According to r2SCAN meta-GGA, the (100) surface of Sr2YInS5 (Cmc21) (ending in half a plane of Sr2YInS5 over Sr2YInS5, from the bulk band edges) has an electron affinity (EA) of 3.06 eV. At the HSE06 hybrid DFT level, a hydrogen interstitial defect (H_i) in alpha-aluminum oxide (R-3c, no. 167) shows a metastable ε(+/0) − E_v of 6.06 eV, a metastable E_c − ε(+/0) of 2.04 eV, a metastable ε(0/−) − E_v of 4.91 eV and a metastable E_c − ε(0/−) of 3.19 eV. According to r²SCAN+rVV10 with HSE06 band edges, a germanium-on-selenium antisite (Ge_Se) in alpha-germanium selenide (defect formation energy minimized over growth conditions) (remark: further charges may be stable) has a formation energy (E_F = E_g/2) of 1.60 eV. According to r2SCAN meta-GGA, the (11-20) surface of millerite (NiS) (R3m) (ending in S over Ni) has a mean of the two principal surface stresses (tension positive) of 0.5 N/m.